{"formula": "Pb4Se3Te", "sg": "P2/c", "xc": "GFN1-xTB (tight binding)", "energy relative to the Imm2 order [meV/atom]": -7.723}
{"formula": "ScSb", "sg": "P63/mmc", "xc": "PET-OMat-S (machine-learned potential)", "shear modulus (Hill average) [GPa]": 33.99, "Young's modulus (Hill average) [GPa]": 86.61, "elastic constant C11 [GPa]": 87.64, "elastic constant C12 [GPa]": 45.10, "elastic constant C13 [GPa]": 48.28, "elastic constant C33 [GPa]": 124.5}
{"formula": "V8Zn", "sg": "I4/mmm", "case": "uniaxial strain ∥ [100]: +1%", "xc": "r2SCAN", "volume [Å³/atom]": 13}
{"formula": "HgAl4P4Te", "sg": "R3m", "xc": "AM05", "density of states within about 0.2 eV of the Fermi level [states/eV per atom]": 0.066}
{"formula": "Sr2CuF6", "sg": "Cmce", "case": "uniaxial strain ∥ [100]: +0.5%", "xc": "HSE06", "largest spin moment on one atom [μB]": 0.804}
{"formula": "Co2NiGe", "sg": "P4/mmm", "xc": "r2SCAN", "net moment [μB/atom]": 0.7}
{"formula": "Ba2CuPd3Zn4", "sg": "C222", "case": "uniaxial ε_[100] = +2%, ε⊥ = 0", "xc": "SG4", "density of states within about 0.2 eV of the Fermi level [states/eV per atom]": 0.456}
{"formula": "AsS", "sg": "C2/c", "case": "3 GPa", "experimental value": "AsS (realgar, P21/c) at ambient pressure: band gap 2.5 eV", "xc": "HSE06+D3(BJ)", "theoretical band gap [eV]": 1.9}
{"formula": "Cr6InSi", "sg": "Pm-3", "case": "under biaxial strain of +1% in the (001) plane", "xc": "LDA", "density of states within about 0.2 eV of the Fermi level [states/eV per atom]": 0.662}
{"formula": "ScTaPt4Ga2", "sg": "P-6m2", "case": "3 GPa", "xc": "PBEsol", "volume [Å³/atom]": 16}
{"formula": "moganite (SiO2)", "case": "under biaxial strain of +0.8% in the (010) plane", "experimental value": "SiO2 (amorphous): electron mass 0.5 m_e (film, tunnelling effective mass, thermally grown thin oxide, Fowler-Nordheim tunnelling)", "xc": "PBEsol", "mean electron mass [m_e]": 0.51}
{"formula": "W2Co2NiRh", "sg": "C2", "xc": "LDA", "theoretical band gap [eV]": 0.0}
{"formula": "VHfS4", "sg": "I-4", "case": "AFM, alternating (110) planes", "xc": "PBEsol+SOC", "net moment [μB/atom]": 0.0}
{"formula": "Bi2YS4Cl", "sg": "C2/m", "xc": "optB88-vdW", "hole mass (harmonic mean over directions) [m_e]": 0.843}
{"formula": "InAlS2", "sg": "Cm", "xc": "PBEsol", "remark": "doubtful", "mean electronic relative permittivity": 9.497, "long-wavelength refractive index (mean over directions)": 3.082}
{"formula": "LaMoO4", "sg": "C2/c", "xc": "r2SCAN", "volume [Å³/atom]": 14}